Computed values

A15 Ta₃Au (space group Pm3̄n)
functional: DFT (PBEsol)
remark: doubtful
density of states N(E) averaged over approximately E_F ± 0.4 eV: 1.083 states/eV per atom